Calculations on InBN2 (space group P-4m2, tetragonal) (-3% biaxial strain parallel to (001), zero out-of-plane strain) with HSE06@PBE yield a calculated band gap of 2.1 eV.